ordered PdTe$_{1.5}$Se$_{0.5}$ (P2$_1$) by r2SCAN+rVV10 => lattice parameter along the a axis 6.523 angstrom, lattice parameter b 6.531 angstrom, lattice parameter c 6.564 angstrom
PtPd$_5$ (11-20) surface (P-6m2), 4.1 Å film by DFT (PBEsol) => density of electronic states g(E) within roughly 0.2 eV on either side of the Fermi level 2.608 states/eV per atom
ordered AlP$_{0.6}$As$_{0.4}$ (100) surface (C2), 8.8 Å film by DFT-LDA => valence band maximum below the vacuum level 5.36 eV
Zr$_3$S$_4$Se$_2$ (P-3m1), Br$_{\mathrm{Se}}$, 1 in 14 by r2SCAN+D3(BJ) => lattice parameter along the a axis 3.704 angstrom, lattice parameter c 17.91 angstrom, mean distance between the dopant and its 3 nearest neighbours 2.835 angstrom, ΔV/V (per-atom volumes) -0.016 %
Cs2LiCrBr6 (P-3m1), (11-20) surface, 11.2 Å film by r2SCAN meta-GGA => net spin moment 0.30 μB/atom
Hf$_2$Te$_3$SCl$_4$ (Cm) by DFT-LDA (remark: doubtful: it includes the strain energy of another functional's geometry) => ΔH$_f$ -1.32 eV per atom
V$_2$MoPd (110) surface (P4/mmm), 10.8 Å film by vdW-DF3-opt2 => density of electronic states g(E) within roughly 0.2 eV on either side of the Fermi level 1.093 states/eV per atom
MgScGa (P31m), V$_{\mathrm{Mg}}^{×}$, 27-atom cell, from the pure elements by DFT-LDA (remark: doubtful: it includes the strain energy of another functional's geometry) => E$_f$ 1.85 eV
Pt$_2$CuAl$_2$ (P4/mbm), Au$_{\mathrm{Pt}}$, 1 in 12 by DFT (PBEsol) => substitutional energy 1.34 eV
ordered CdS$_{0.5}$Te$_{0.5}$ (100) surface (Pmn2$_1$), 8.7 Å film by BLYP+D3 => calculated band gap 1.68 eV
Mg4Sn3Ge3O16 (P3m1), neutral H interstitial, 26-atom cell, from the pure elements by HSE06 hybrid DFT (remark: doubtful: it includes the strain energy of another functional's geometry) => E$_f$ 1.33 eV
ordered Sn$_{0.2}$Ge$_{0.8}$Se$_{0.4}$Te$_{0.6}$ (11-20) surface (R3m), 4.1 Å film by DFT (PBEsol) => specific surface energy 0.26 J/m^2
Ag$_6$ZnSn$_2$ (110) surface (Immm), 11.4 Å film by r2SCAN meta-GGA => density of electronic states g(E) within roughly 0.2 eV on either side of the Fermi level 0.342 states/eV per atom
InCrO$_3$ (100) surface (Pnma), 10.7 Å film by optB88-vdW (remark: not the ground state) => largest local spin magnetic moment μ$_{spin}$ 2.754 μ_B
Cu12AlGe3 (Im-3m) by r2SCAN meta-GGA => ΔH$_f$ -0.02 eV per atom
MgCuSb (Pnma), Bi$_{\mathrm{Sb}}$, 1 in 16 by SCAN+rVV10 (remark: doubtful: it includes the strain energy of another functional's geometry) => substitutional energy 0.46 eV